Calculated properties

amorphous InGaZnO$_4$ quenched at 3 K/ps, Ga atom (bonded to 4 O; 2.59 Å from the defect) at interstitial H (charge -1; as a hydroxyl; nearest metals Zn at 2.2 Å, In at 2.6 Å, Ga at 2.6 Å, In at 2.7 Å and In at 2.8 Å) by HSE06 on r2SCAN geometries (remark: such values missed their lab check; a learned potential made the glass; metals trap two of the electrons, and in HSE06 such forms are almost never as stable as charge +1; includes a lasting rearrangement of the glass) → quadrupole coupling C_Q of ⁷¹Ga 13.9 MHz